Computed values

Calculations on CaNi2Si2 (I4/mmm) ((111) top surface, current along [1-10], single crystal with fully diffuse surfaces) with r2SCAN + a Boltzmann size-effect model (remark: not checked against measurements; its bulk resistivity comes from a calculation that missed its lab check) yield a thin-film resistivity at 295 K (5 nm thick) of 21.2 μΩ cm, a thin-film resistivity at 295 K (10 nm thick) of 17.3 μΩ cm and a thin-film resistivity at 295 K (20 nm thick) of 15.4 μΩ cm.

With r2SCAN, we obtain for an In atom (bonded to 5 O and 1 H; to 6 O without the defect; 1.98 Å from the defect) at an O vacancy holding two H (charge 0; as two H on metals; the missing O was bonded to 4 In; nearest metals In at 2.1 Å, In at 2.1 Å, In at 2.3 Å, In at 2.5 Å and In at 3.5 Å) in amorphous In-Zn oxide (In:Zn = 1:1) (remark: such values missed their lab check, which had only other elements; a learned potential made the glass; includes a lasting rearrangement of the glass) a quadrupole coupling C_Q of ¹¹⁵In of -176 MHz and a field-gradient asymmetry η of 0.87.

With rev-vdW-DF2, we obtain for the reaction cyclo[CH(O)CHCHCHCHCH]* + O* → cyclo[CCHCH(O)CHCHCH]* + OH* on Ru(0001) (remark: not checked against measurements) a reaction energy (each species adsorbed separately) of 1.04 eV.

With ωB97M-V//ωB97X-D3(BJ), we obtain for the gas-phase dissociation SbCl2(SMe)⁻ → SbCl2⁻ + SMe (remark: not checked against measurements; a ground state's spin is unsure) a dissociation energy at 0 K of 2.31 eV.